Calculated properties

Q: What does PET-OMat-S (machine-learned potential) give for the Ni2Si2Zr(100) surface (space group P4/nmm, no. 129) (5.7 Å thick)?
A: The surface energy is 1.90 J/m2.

Task: estimate the PBEsol+D3 result for the neutral gallium vacancy (V_Ga) (site 6 of 8) in a sheet of Ga4SSeTe2 (supercell size: 32 atoms) (remark: doubtful).
Answer: cell spin magnetic moment 0.333 μ_B and largest single-site spin moment (m_max) 0.128 μ_B

Task: estimate the HSE06+SOC result for a neutral Se interstitial in NaCrSe2 (space group P-3m1) (36-atom cell).
Answer: calculated maximum bandgap in the neighbourhood of the Fermi energy 1.300 eV, calculated energy of the lowest unoccupied state relative to the highest occupied state 1.300 eV, cell spin magnetic moment 27 μ_B, largest single-site spin moment (m_max) 3.198 μ_B and max. abs. orbital moment on a single atom 0.013 μ_B

Task: estimate the HSE06 result for a tin atom occupying a tantalum lattice site (Sn_Ta) in MoNTa (space group P4/nmm, no. 129) (substituted fraction x = 1/8).
Answer: ΔE_sub 4.91 eV

Q: What does AM05 give for an indium atom occupying a tantalum lattice site (In_Ta) in double perovskite AlO6Sr2Ta (substituted fraction x = 1/4) (remark: doubtful: the moment doesn't fit the electron count, so bands are partly filled on this k-mesh)?
A: The cell spin magnetic moment is 1.222 μ_B and the largest single-site spin moment (m_max) is 0.091 μ_B.

Q: What does r2SCAN give for a (110) film of Cs2LiFeCl6 (about 14 Å thick, with Br for the outermost Cl)?
A: The total magnetic moment per atom is 0.50 μB per atom.

Q: What does PET-OMat-S (machine-learned potential) give for As4In7Sb3 (space group R3, no. 146)?
A: The polycrystalline shear modulus in the Voigt-Reuss-Hill approximation is 21.73 GPa, the E_VRH is 55.71 GPa, the c11 is 76.57 GPa, the c12 is 27.98 GPa, the c13 is 23.00 GPa and the c33 is 82.23 GPa.

Q: What does MACE-MPA-0 (machine-learned potential) give for Ag3Au3Ga8Sr2 (space group Immm, no. 71)?
A: The volume is 21.7 Å³ per atom.

Task: estimate the MS-PBEl result for the AsHf4Ir(101) surface (space group P4/mcc, no. 124) (8.4 Å thick) (remark: doubtful: it includes the strain energy of another functional's geometry).
Answer: surface energy 1.86 J/m2

Q: What does HSE06 give for a zirconium atom occupying a tantalum lattice site (Zr_Ta) in Ru2TaTi3 (space group P4/mmm, no. 123) (substituted fraction x = 1/4)?
A: The ΔE_sub is 0.22 eV.

Task: estimate the PBEsol result for V3AlN (space group Cmcm).
Answer: elastic-constant Debye temperature TD 586.8 K

Q: What does r2SCAN give for Ag substituting for Tl in Li5Tl2 (space group R-3m) (1 in 8)?
A: The density of states within about 0.4 eV of the Fermi energy is 0.327 states/eV per atom.

Q: What does PBEsol+D3(BJ) give for a (110) film of Bi3S6Sb (ca. 8 Å thick, in the ordered crystal's own setting)?
A: The E_vac − E_CBM is 4.41 eV.

Task: estimate the PBEsol result for the Fe6Ge4Mg(10-11) surface (space group R-3m, no. 166) (12.6 Å thick).
Answer: total magnetic moment per atom 0.87 μB per atom

Task: estimate the r2SCAN result for a strontium atom occupying a niobium lattice site (Sr_Nb) in A15 IrNb3 (substituted fraction x = 1/24).
Answer: lattice parameter along the a axis 5.177 Å, ⟨dNN⟩ (dopant site, 14-fold coordination) 3.081 Å and relative variation of the volume per atom 1.755 %

Task: estimate the r2SCAN+D3(BJ) result for Hf3S6Se4TaZr (space group Cm, no. 8).
Answer: calculated electronic band gap 0.00 eV